DFT results

At the rev-vdW-DF2 level, the elementary step CH3OH* → CH3O* + H* over Ru(0001) in the presence of 1.3 adsorbed PhEt molecules per nm² (1.59 nm² cell, PhEt: ethylbenzene) shows an O–H distance in the transition state, breaking bond of 1.41 Å, an abs(ν_imag) at the TS, rigid slab of 1151 cm^-1, a Bader charge on the adsorbate in the transition state (net) of -0.40 e and a ZPE(TS) − ZPE(reactant state) of -0.23 eV.
According to rev-vdW-DF2, HCOOH(a) → HCOO(a) + H(a) on the Ir(211) facet has an O–H distance in the transition state, breaking bond of 1.57 Å, an abs(ν_imag) at the TS, rigid slab of 88 cm^-1, a Bader charge on the adsorbate in the transition state (net) of -0.32 e and a ZPE(TS) − ZPE(reactant state) of -0.15 eV.
At the rev-vdW-DF2 level, the OH(a) → H(a) + O(a) dissociation step on the Si-terminated NbSi2(10-12) facet shows an O–H distance in the transition state, breaking bond of 1.42 Å, an abs(ν_imag) at the TS, rigid slab of 1372 cm^-1, a Bader charge on the adsorbate in the transition state (net) of -1.27 e and a ZPE(TS) − ZPE(reactant state) of -0.20 eV.
At the rev-vdW-DF2 level, MoO(OH)* dissociation to MoO2* and H* on Mo/Si-terminated t-MoSi2(110) shows an O–H distance in the transition state, breaking bond of 1.35 Å, an abs(ν_imag) at the TS, rigid slab of 1326 cm^-1, a Bader charge on the adsorbate in the transition state (net) of -1.02 e and a ZPE(TS) − ZPE(reactant state) of -0.15 eV.
According to rev-vdW-DF2, H2O* → OH* + H* on C49 TiSi2(021) (Si-terminated, a < c < b setting) (remark: the surface itself rearranges) has an O–H distance in the transition state, breaking bond of 1.28 Å, an abs(ν_imag) at the TS, rigid slab of 1176 cm^-1, a Bader charge on the adsorbate in the transition state (net) of -0.44 e and a ZPE(TS) − ZPE(reactant state) of -0.15 eV.
According to rev-vdW-DF2, the reaction Hhfac* → hfac* + H* on Rh(111) (Hhfac: hexafluoroacetylacetone (enol), hfac: hexafluoroacetylacetonate) has an O–H distance in the transition state, breaking bond of 1.46 Å, an abs(ν_imag) at the TS, rigid slab of 933 cm^-1, a Bader charge on the adsorbate in the transition state (net) of -0.89 e and a ZPE(TS) − ZPE(reactant state) of -0.20 eV.
According to rev-vdW-DF2, the conversion of OH* to H* + O* on a δ-Ni2Si(100) slab terminated by its Ni layer (bulk axes b < a < c) has an O–H distance in the transition state, breaking bond of 1.45 Å, an abs(ν_imag) at the TS, rigid slab of 1423 cm^-1, a Bader charge on the adsorbate in the transition state (net) of -1.13 e and a ZPE(TS) − ZPE(reactant state) of -0.20 eV.
At the rev-vdW-DF2 level, the reaction H2O* + Br* → HBr* + OH* on the Mo(111) surface (remark: the saddle is mainly another motion than the bond's breaking) shows an O–H distance in the transition state, breaking bond of 3.94 Å, a forming H-Br bond distance at the TS of 1.48 Å, an abs(ν_imag) at the TS, rigid slab of 28 cm^-1, a Bader charge on the adsorbate in the transition state (net) of -0.73 e and a ZPE(TS) − ZPE(reactant state) of -0.12 eV.
According to rev-vdW-DF2, the dissociation of adsorbed CH2OH into adsorbed HCHO and H on the Al/Ir-terminated IrAl(110) surface has an O–H distance in the transition state, breaking bond of 1.33 Å, an abs(ν_imag) at the TS, rigid slab of 1140 cm^-1, a Bader charge on the adsorbate in the transition state (net) of -0.64 e and a ZPE(TS) − ZPE(reactant state) of -0.18 eV.
At the rev-vdW-DF2 level, H2O(a) → OH(a) + H(a) on the Pt(111) facet shows an O–H distance in the transition state, breaking bond of 1.67 Å, an abs(ν_imag) at the TS, rigid slab of 410 cm^-1, a Bader charge on the adsorbate in the transition state (net) of -0.16 e and a ZPE(TS) − ZPE(reactant state) of -0.14 eV.
According to rev-vdW-DF2, the splitting of surface-bound OH into adsorbed hydrogen and oxygen atoms on Al-terminated CuAl2(001) in the θ phase has an O–H distance in the transition state, breaking bond of 1.37 Å, an abs(ν_imag) at the TS, rigid slab of 1464 cm^-1, a Bader charge on the adsorbate in the transition state (net) of -1.69 e and a ZPE(TS) − ZPE(reactant state) of -0.18 eV.